electron ionization of gaseous W(CO)5 with neutral loss of W(CO)4 to leave CO⁺ and 2 free electrons by B2GP-PLYP-D3(BJ)//ωB97X-D3(BJ) (remark: not checked against measurements) => thermochemical threshold energy at 0 K 16.02 eV